Computed values

We ran PET-OMat-S (machine-learned potential) on CdSnSeTe [Pmm2] (on the lattice of CdZnSeTe) (remark: without LO-TO splitting) and found that its highest Γ-point phonon frequency is 223 1/cm.
When anti-CdI2-type dititanium oxide (at 4 GPa) is calculated with DFT (PBEsol), the volume is 11.7 Å³ per atom.
When In₂GaAsSb₂ [Imm2] (+2.4% biaxial strain in the (010) plane) is calculated with HSE06 hybrid DFT, the calculated band gap is 0.00 eV.
We ran r2SCAN meta-GGA on an isolated sheet of MoReSe₄ and found that its work function φ is 4.48 eV.
When HfNbO₄ [Pmmn] (+0.5% biaxial strain in the (001) plane) is calculated with PET-OMAD-S (machine-learned potential), the volume is 10.6 Å³ per atom.
We ran PBE+D3(BJ) on ordered HfS₀.₅Se₁.₅ [P3m1] (-0.5% biaxial strain in the (0001) plane) and found that its softest optical mode frequency at q = 0 (negative if unstable) is 23.87 1/cm.
When ordered Hf₀.₅Zr₀.₅O₂ [P-4m2] (at 2 GPa) is calculated with DFT (PBE), the softest optical mode frequency at q = 0 (negative if unstable) is 71.09 1/cm.
We ran DFT (PBE) on ZrMoGeSi₃ [Amm2] and found that its density of electronic states g(E) within roughly 0.2 eV on either side of the Fermi level is 0.393 states/eV per atom.
We ran DFT-LDA on ordered Zn₀.₅Cd₀.₅Te [P-4m2] (at 4.5 GPa) and found that its volume is 27.4 Å³ per atom.
When TiMoS4 [P2/m] (on the lattice of WMoS4) is calculated with PBE+D3(BJ), the density of electronic states g(E) within roughly 0.2 eV on either side of the Fermi level is 0.502 states/eV per atom.
We ran vdW-DF-cx on Ca2InGe [Fmmm] and found that its calculated band gap is 0.00 eV.
When Mg₄TiSiO₈ [P3m1] is calculated with DFT (PBEsol), the calculated lowest direct band-gap energy E_dir is 4.535 eV.
When Ga2S3 [Imm2] (at 6 GPa) is calculated with GW (G₀W₀@PBE), the calculated band gap is 2.61 eV. Measurements on Ga2S3 (Cc) at ambient pressure find a band gap of 2.8 eV.
When Ge3Si3N8 [Cc] (+2% biaxial strain in the (001) plane) is calculated with HSE06@PBE, the calculated lowest direct band-gap energy E_dir is 4.321 eV.
When CoF2 [P42/mnm] (-3.6% biaxial strain in the (001) plane, other dimensions held) is calculated with r2SCAN+rVV10, the total magnetic moment per atom is 0.00 Bohr magnetons per atom.
When HfCoNi₂Si₄ [Pm] (+2% uniaxial strain along [100]) is calculated with DFT (PBEsol), the maximum first-shell bond length around cobalt is 2.439 Å and the ⟨ε_⊥⟩ is -0.747 %.